We ran r²SCAN+rVV10 on the reaction [S]* + HfCp(NMe2)3 → NMe2* + [S]Hf(C5H5)(NMe2)2* (HfCp(NMe2)3 = (cyclopentadienyl)tris(dimethylamido)hafnium) at a full inhibitor layer of benzenethiol (bound by PhSH → C6H5* + S* + ½ H2; 1.9 per nm²) on bare Ru(0001) (1.57 nm² cell) (remark: not checked against measurements) and found that its reaction energy (from the separated reactants to the adsorbed products) is -0.09 eV and its reaction energy (from the separated reactants to the separated products) is 4.17 eV.

We ran r²SCAN+rVV10//rev-vdW-DF2 on the reaction MoCp(CO)2(NO)* + O* → Mo(CO)2(NO)* + cyclo[CH(O)CHCHCHCH]* on Mo(110) (remark: this method puts whole depositions too far uphill) and found that its reaction energy (each species adsorbed separately) is 1.86 eV.